DFT results

With r2SCAN+rVV10, we obtain for RbK2Au3P2 (space group R-3m) a net spin moment of 0.0 Bohr magnetons per atom.
With r2SCANh, we obtain for Cs2NiCl5 (space group P4/mmm) a net spin moment of 0.0 Bohr magnetons per atom.
With DFT-r2SCAN, we obtain for CsNb(PO4)2 (space group C2/m) a net spin moment of 0.0 Bohr magnetons per atom.
With DFT-HSE06, we obtain for Ga4SnSb2Te (space group I-4) a net spin moment of 0.0 Bohr magnetons per atom.
Calculations on Bi2Te2S (space group R-3m) with HSE06+D3 yield a net spin moment of 0.0 Bohr magnetons per atom.
Calculations on HfAu2 (space group I4/mmm) with DFT-r2SCAN (remark: the magnetic order is undecided) yield a net spin moment of 0.1 Bohr magnetons per atom.
Calculations on ordered Mg0.2Zn0.8S (space group P3m1) with DFT-r2SCAN yield a net spin moment of 0.0 Bohr magnetons per atom.
Calculations on rhombohedral LaGaO3 with r2SCANh yield a net spin moment of 0.0 Bohr magnetons per atom.
With DFT-r2SCAN, we obtain for LaPtIn (space group P-62m) a net spin moment of 0.0 Bohr magnetons per atom.
Calculations on Ca3GaAs3 (space group Pnma) with r2SCANh yield a net spin moment of 0.0 Bohr magnetons per atom.
Calculations on LaGaTe2 (space group P21/m) with HSEsol yield a net spin moment of 0.0 Bohr magnetons per atom.
With r2SCAN+rVV10, we obtain for Cu2BeSnTe4 (space group I-42m) a net spin moment of 0.0 Bohr magnetons per atom.